DFT results

PBEsol predicts that Sr2Bi2O7 (space group C2/m) (on the lattice of Sr2V2O7) has a mh* (harmonic average over directions) of 0.530 m_e.